At the GW (G0W0 from HSE06) level, YSc3InN5 in Imm2 shows an onset of strong absorption (10 per μm) of 2.806 eV, a reflectance at 589 nm of 25.82 %, a refractive index at 589 nm of 3.066, an extinction coefficient at 589 nm of 0.014, a refractive index at 193 nm of 2.604 and an extinction coefficient at 193 nm of 1.510.